Simulation summary

## α-quartz SiO2 in P3221, Al on Si's site next to N on O's site, charge 0, spin 1, about C1 symmetry
HSE06 results
remark: such values missed their lab check; not corrected for spin contamination; values under 150 MHz may be the supercell's
zero-field splitting D (spin-spin part only): 50011 MHz
size of the zero-field splitting E (spin-spin part only): 57 MHz

## beta-Ga2O3 in C2/m, no. 12, N at an interstitial site (N_i), defect charge +1, total spin 1, approximate point group Cs
PBEsol on HSE06 geometries results
remark: such values missed their lab check; not corrected for spin contamination; values under 150 MHz may be the supercell's
zero-field splitting D (spin-spin part only): 25353 MHz
size of the zero-field splitting E (spin-spin part only): 54 MHz

## diamond cubic Si in Fd-3m, Ga on Si's site next to a vacancy of Si, charge -1, spin 1, about C3v symmetry
DD-PBE0 on HSE06 geometries results
remark: such values missed their lab check; not corrected for spin contamination
zero-field splitting D (spin-spin part only): 693 MHz
size of the zero-field splitting E (spin-spin part only): 0.00 MHz

## HfSiO4 in I41/amd, N on O's site, charge +3, spin 1, about C1 symmetry
DD-PBE0 on HSE06 geometries results
remark: such values missed their lab check; this charge is never the stable one; a lower, rearranged state exists; not corrected for spin contamination
zero-field splitting D (spin-spin part only): 46087 MHz
size of the zero-field splitting E (spin-spin part only): 511 MHz

## periclase (MgO), substitutional N impurity at the O site (N_O), defect charge +1, electronic spin 1, close to trigonal D3d symmetry
PBEsol on HSE06 geometries results
remark: such values missed their lab check; not corrected for spin contamination
zero-field splitting D (spin-spin part only): 25962 MHz
size of the zero-field splitting E (spin-spin part only): 0.00 MHz

## alpha-Al2O3 in R-3c, C on O's site, charge 0, spin 1, about C2 symmetry
DD-PBE0 on HSE06 geometries results
remark: such values missed their lab check; not corrected for spin contamination; values under 150 MHz may be the supercell's
zero-field splitting D (spin-spin part only): 21390 MHz
size of the zero-field splitting E (spin-spin part only): 114 MHz

## diamond (C), O–vacancy pair (Vac_C–O_C), q = 0, S = 1, approx. C3v
PBEsol on HSE06 geometries results
remark: such values missed their lab check; not corrected for spin contamination
zero-field splitting D (spin-spin part only): 3201 MHz
size of the zero-field splitting E (spin-spin part only): 0.00 MHz

## wurtzite ZnO in P63mc, N on O's site next to a vacancy of Zn, charge +1, spin 1, about C1 symmetry
HSE06 results
remark: such values missed their lab check; not corrected for spin contamination
zero-field splitting D (spin-spin part only): 35102 MHz
size of the zero-field splitting E (spin-spin part only): 213 MHz